monoclinic CrGdOS₂ (C2/m, monoclinic) by DFT-r2SCAN -> slowest magnon speed 0.41 km/s
orthorhombic Ba₇SeS₅ (Cmcm, orthorhombic) by r2SCAN+rVV10 -> energy above hull 50 meV/atom, cohesive energy 4.79 eV/atom, states at Fermi level 0.27 per eV per atom, unenhanced Sommerfeld coefficient 8.5 mJ/(mol K²), density 4.46 g/cm³
tetragonal Ba-Sn compound Ba₃Sn₂ (P4₃2₁2, tetragonal), hole carriers by r2SCAN with spin–orbit coupling (remark: The undoped crystal's own electrons and holes change the coefficient by 10 μV/K or more up to 10¹⁹ per cm³ at 600 K and up to 10²⁰ at 900 K, and the second set's often at heavier doping and lower temperature too. Those values, of which some even have their sign reversed, hang on the gap, and on giving electrons and holes the same relaxation time. r2SCAN usually makes a gap too narrow. HSE06 gives these bands a gap of 0.71 eV) -> Seebeck coefficient at 900 K (doping 1e+19 per cm³) -9 μV/K
rhombohedral Sb₂Se₂S (R-3m, rhombohedral), hole carriers by HSE06 with spin–orbit coupling -> Seebeck coefficient at 600 K (doping 1e+21 per cm³) 83 μV/K
orthorhombic lutetium silver selenide LuAgSe₂ (P2₁2₁2₁, orthorhombic) by DFT-r2SCAN -> rms displacement along one axis at 0 K (Ag) 0.055 Å, rms displacement along one axis at 0 K (Lu) 0.036 Å, rms displacement along one axis at 0 K (Se) 0.043 Å
Ag2GeTeS2 (Imm2) by r2SCAN+rVV10 and r2SCAN -> hole polaron mass 0.29 m_e
tetragonal Mn-Ru-Al compound MnRu₃Al₄ (I4/mmm, tetragonal) by r2SCAN with spin–orbit coupling -> magnetic anisotropy constant 0.28 MJ/m³, magnetic anisotropy energy 0.19 meV per magnetic atom
rhombohedral Cu-Au-Ga compound Cu₃Au₃Ga₂ (R32, rhombohedral), recoil-free γ-ray resonance absorption by gold-197 by DFT-r2SCAN -> quadrupole splitting (Au) -2.08 mm/s, field gradient Vzz (Au) -19.4 ×10²¹ V/m², field gradient's asymmetry (Au) 0.25
monoclinic lanthanum phosphate by GW (G0W0 from r2SCAN) -> calculated least direct gap 8.80 eV, calculated band gap with spin-orbit coupling 8.66 eV, calculated least direct gap with spin-orbit coupling 8.77 eV [measured: band gap 8.7 eV]
orthorhombic barium magnesium bismuth antimonide Ba₂MgBiSb (Cmc2₁, orthorhombic) by r2SCAN with spin–orbit coupling (remark: The undoped crystal's own electrons and holes change the coefficient by 10 μV/K or more up to 10¹⁸ per cm³ at 900 K, and the second set's often at heavier doping and lower temperature too. Those values hang on the gap, and on giving electrons and holes the same relaxation time. r2SCAN usually makes a gap too narrow. HSE06 gives these bands a gap of 0.82 eV) -> undoped Seebeck coefficient (a, 300 K) -288 μV/K, undoped Seebeck coefficient (b, 300 K) 473 μV/K
PdAu2F8 (C2/m), 197Au Mössbauer spectrum by r2SCAN+rVV10 -> quadrupole splitting (Au) 3.05 mm/s, field gradient Vzz (Au) 24.9 ×10²¹ V/m², field gradient's asymmetry (Au) 1
orthorhombic Co-Pt compound CoPt₂ (Pnma, orthorhombic) by DFT-r2SCAN -> states at Fermi level with spin-orbit coupling 0.69 per eV per atom
monoclinic strontium silver gold silicide Sr₂AgAu₆Si (C2/m, monoclinic) by DFT-r2SCAN -> field gradient's asymmetry (Si) 0.31
In7Sn3 (C2/m) by DFT-r2SCAN -> energy above hull 74 meV/atom
tetragonal V-Fe-Rh compound VFeRh₂ (P4/mmm, tetragonal) by r2SCAN with spin–orbit coupling -> orbital moments (spins along c, Fe) 0.053 μB, orbital moments (spins along c, Rh) 0.027 μB, orbital moments (spins along a, Fe) 0.055 μB, orbital moments (spins along a, Rh) 0.034 μB
amorphous Ge45Si18Se37 by r2SCAN with HSE06's shift (remark: a learned potential made the glass; this method failed a lab check: Tauc gap, between like materials) -> calculated Tauc gap 1.022 eV
Yb/ZnTe(001) contact by DFT-r2SCAN -> interface energy -3.29 J/m²
Sr2AgAuBi2 (P3m1), 197Au Mössbauer spectrum by r2SCAN+rVV10 -> quadrupole splitting (Au) 3.05 mm/s, field gradient Vzz (Au) 28.8 ×10²¹ V/m², field gradient's asymmetry (Au) 0.00
rhombohedral magnesium manganese telluride MgMnTe₂ (R3m, rhombohedral) by r2SCAN with spin–orbit coupling -> orbital moments (spins along b, Mn) 0.025 μB, orbital moments (spins along [421], Mn) 0.025 μB
tetragonal Ca₅SbP₂ (I4/mcm, tetragonal) by r2SCAN+rVV10 -> calculated least direct gap 0.79 eV, calculated band gap with spin-orbit coupling 0.65 eV
K2AuPO4 (P21/m), at 300 K by DFT-r2SCAN -> lattice thermal conductivity within one 100 nm grain (c) 1.0 W/(m K)
orthorhombic silver magnesium vanadium oxide AgMgVO₄ (Pnma, orthorhombic), substitutional molybdenum impurity at the vanadium site (Mo(V)), in equilibrium with the phases into which the crystal would decompose by r2SCAN with HSE06 band edges (remark: further charges may be stable) -> formation energy with Fermi level in mid gap 0.99 eV
monoclinic silver mercury tin fluoride Ag₂HgSnF₈ (P2/m, monoclinic) by DFT-r2SCAN -> field gradient Vzz (Hg) -42.3 ×10²¹ V/m², field gradient's asymmetry (Hg) 0.58, quadrupole coupling size (Hg) 395 MHz, highest NQR line (Hg) 209 MHz
tetragonal iron cobalt zinc nitride Fe₂CoZnN (P4/mmm, tetragonal) by r2SCAN with spin–orbit coupling -> orbital moments (spins along c, Fe) 0.059 μB, orbital moments (spins along c, Zn) -0.002 μB, orbital moments (spins along a, Fe) 0.048 μB
monoclinic manganese germanide MnGe₂ (C2/m, monoclinic) by r2SCAN with spin–orbit coupling -> orbital moments (spins along [103], Mn) 0.016 μB, orbital moments (spins along b, Mn) 0.018 μB
Sc2MnInC (P4/mmm) by r2SCAN with spin–orbit coupling -> orbital moments (spins along c, Mn) 0.018 μB, orbital moments (spins along c, In) 0.003 μB, orbital moments (spins along a, Mn) 0.005 μB, orbital moments (spins along a, In) 0.003 μB
orthorhombic Y₄N₂S₃ (Pnnm, orthorhombic), substitutional fluorine impurity at the sulfur site (F(S)), site 4g at 0.3 0.8 0 by r2SCAN with HSE06 band edges (remark: further charges may be stable) -> transition level above valence band (+1/0) 2.08 eV
monoclinic PbCo₂H₃P₃O₉ (Cm, monoclinic) by r2SCAN+U -> rms displacement along one axis at 0 K (Pb) 0.040 Å, rms displacement along one axis at 0 K (Co) 0.043 Å, rms displacement along one axis at 0 K (H) 0.128 Å, rms displacement along one axis at 0 K (P) 0.044 Å, rms displacement along one axis at 0 K (O) 0.064 Å
orthorhombic manganese platinum silicide MnPtSi (Pnma, orthorhombic) by r2SCAN with spin–orbit coupling -> orbital moments (spins along c, Mn) 0.020 μB, orbital moments (spins along c, Pt) -0.001 μB, orbital moments (spins along c, Si) -0.004 μB, orbital moments (spins along b, Mn) 0.026 μB, orbital moments (spins along b, Pt) 0.003 μB, orbital moments (spins along b, Si) -0.003 μB
Ti3Te4 (P63/m) by DFT-r2SCAN -> Curie Weiss temperature -32 K
Rb3Rh2IrSe6 (C2/m) by r2SCAN shifted to the HSE06 gap -> direct absorption at 589 nm 4.9 per μm
monoclinic Ca₃NS (C2/c, monoclinic) by DFT-r2SCAN -> mean electron mass 2.40 electron masses